Simulation summary

InMg7 (I4/mmm) / r²SCAN / orbital-resolved DOS at E_F for In 5s (eV⁻¹ per In atom) 0.047 / orbital-resolved DOS at E_F for In 5p (eV⁻¹ per In atom) 0.52
UTl2RbI8 (P-1) / r2SCAN+U / net spin moment 0.00 μB per atom
In4CoBa (Pmma) / r²SCAN / per-atom electron population of the occupied Ba(5p) states 5.9 / barycentre of the filled part of the Ba 5p band referenced to the Fermi energy -13.82 eV / per-atom electron population of the occupied Co(3d) states 8.0 / barycentre of the filled part of the Co 3d band referenced to the Fermi energy -1.43 eV / per-atom electron population of the occupied In(5s) states 1.2 / barycentre of the filled part of the In 5s band referenced to the Fermi energy -5.21 eV
SnHg2I2 (Cmmm) / HSE06 / calculated SOC-corrected band gap 0.00 eV
RbF3 (P2_12_12_1) / r²SCAN / electron effective mass for density of states calculations 29 m₀ / effective density of states in the conduction band at 300 K 3.9e+21 per cm³ / splitting between the lowest and second-lowest conduction bands 0.00 eV / effective mass (holes) 25 m₀ / valence band DOS mass 19 m₀ / effective density of states for holes at T = 300 K 2.1e+21 per cm³
Ba4Zr3S10 (I4/mmm) / r2SCAN+rVV10 shifted to the HSE06 gap / static refractive index n(0) 2.68 / electronic part of the relative permittivity (ε_el) 7.21 / optical constant n at 589 nm 3.19 / birefringence in the long-wavelength limit 0.009 / birefringence Δn at 589 nm 0.062 / absorption threshold for vertical transitions at α = 1 μm⁻¹ 1.95 eV
VNb2O6 (P4_2/mnm) / r2SCAN+U / size of the V NMR quadrupolar coupling C_Q 0.748 MHz / V NQR frequency ν_NQR (highest line) 0.152 MHz
In2RhRu (P4/mmm) / r²SCAN / per-atom electron population of the occupied In(5p) states 2.0 / barycentre of the filled part of the In 5p band referenced to the Fermi energy -3.74 eV
C4H10N12O2 (Cc) / r2SCAN+rVV10 / average electron effective mass 11.00 m₀
CaO (calcium oxide) (Pm-3m) / r²SCAN / average atomic basin volume of calcium from Bader analysis 10.9 Å3 / average atomic basin volume of oxygen from Bader analysis 13.5 Å3
AlPSe4 (C2/c) / r2SCAN+rVV10 / bulk elastic modulus 14 GPa
SnBiSbO6 (P-31c) / r²SCAN / electron effective mass for density of states calculations 0.48 m₀ / effective density of states in the conduction band at 300 K 8.3e+18 per cm³ / splitting between the lowest and second-lowest conduction bands 0.89 eV / effective mass (holes) 0.69 m₀ / valence band DOS mass 1.1 m₀ / effective density of states for holes at T = 300 K 2.8e+19 per cm³
CeLa2K3O6 (C2/m) / r2SCAN+U / per-atom electron population of the occupied K(3p) states 5.9 / occupied K 3p band center relative to the valence band maximum -15.25 eV / per-atom electron population of the occupied La(5d) states 1.2 / occupied La 5d band center relative to the valence band maximum -4.26 eV / per-atom electron population of the occupied La(4f) states 0.2 / occupied La 4f band center relative to the valence band maximum -3.44 eV
HgPuS2O8 (C2/m) / r2SCAN+rVV10 / total DOS at the Fermi energy calculated with SOC 0.14 per eV per atom
VNiRbO4 (R-3) / r2SCAN+U / size of the Ni NMR quadrupolar coupling C_Q 1.43 MHz / Ni NQR frequency ν_NQR (highest line) 0.716 MHz / principal EFG component V_zz at the V site -1.10 ×10²¹ V/m² / η of the EFG at V 0.00 / size of the V NMR quadrupolar coupling C_Q 1.38 MHz / V NQR frequency ν_NQR (highest line) 0.296 MHz
C5H5CuN3O5 (Pnma) / r2SCAN+rVV10 / per-atom electron population of the occupied Cu(3d) states 9.3 / occupied Cu 3d band center relative to the valence band maximum -2.17 eV / per-atom electron population of the occupied C(2p) states 2.3 / occupied C 2p band center relative to the valence band maximum -5.86 eV / per-atom electron population of the occupied O(2p) states 4.6 / occupied O 2p band center relative to the valence band maximum -3.69 eV
Ga5Pd2Mg4 (P2/m) / r²SCAN / unscreened free-carrier plasma energy ħω_p 5.83 eV / smallest principal Drude plasma energy ħω_p 4.95 eV / energy of the lowest plasmon mode 13.12 eV / −ε′/ε″ (633 nm) 1.1 / solar absorptance of an opaque sample 20 % / luminous transmittance of a 10 nm thick film 18 %
AuCu2Mg3Y3 (P-62m) / r²SCAN / width of the energy range where the principal components of Re ε differ in sign 0.00 eV / average imaginary part of the interband relative permittivity (800–2500 nm) 36
LaGdTl6 (P4/mmm) / r²SCAN / size of the Gd NMR quadrupolar coupling C_Q 53.4 MHz / Gd NQR frequency ν_NQR (highest line) 26.7 MHz
TiMn2Pt9 (P4/mmm) / r²SCAN / plasma frequency ω_p 4.35 eV / root-mean-square Fermi velocity 3.64 ×10⁵ m/s / resistivity–mean free path product (ρλ) 10.8 ×10⁻¹⁶ Ω m² / smallest intraband plasma frequency 3.95 eV / Drude plasma energy (maximum over directions) 4.53 eV / resistivity–mean free path product along the best axis 10.0 ×10⁻¹⁶ Ω m²
CuNbTi (P2_1/m) / r²SCAN / plasma frequency ω_p 3.47 eV / root-mean-square Fermi velocity 3.11 ×10⁵ m/s / resistivity–mean free path product (ρλ) 14.1 ×10⁻¹⁶ Ω m² / smallest intraband plasma frequency 3.11 eV / Drude plasma energy (maximum over directions) 3.76 eV / resistivity–mean free path product along the best axis 12.6 ×10⁻¹⁶ Ω m²
NbInBiO6 (P4_2nm) / r²SCAN / nearest-neighbour Nb–O distance 1.93 Å / nearest-neighbour In–O distance 2.14 Å / nearest-neighbour Bi–O distance 2.19 Å
TlAlTe2 (I4/mcm) / HSE06 / calculated energy gap 1.01 eV
CuFr2AsI6 (Fm-3m) / r2SCAN+rVV10 / total DOS at the Fermi energy calculated with SOC 0.04 per eV per atom